DFT results

formula, case, method, remark, "direct NMP hole capture cross section, 300 K, charge state -1 [cm²]", "direct NMP hole capture cross section, 150 K, charge state -1 [cm²]", "direct NMP hole capture cross section, 450 K, charge state -1 [cm²]", "C_p (300 K, direct multiphonon capture, defect charge q = -1 before capture) [cm³/s]", activation energy of the hole capture cross section near 300 K for charge state -1 [eV]
rutile titania, "Ag substituting for Ti, net spin 1 μB at charge 0 and 0 μB at charge -1, in a metastable form at charge 0", HSE06 + one-dimensional multiphonon theory, "the spin is unsure; depends on the cell's size; the host also self-traps holes; other routes probably dominate; such values missed their lab check badly, and real capture can be far faster", 2e-18, 3.3e-18, 1.4e-18, 1.4e-11, -0.02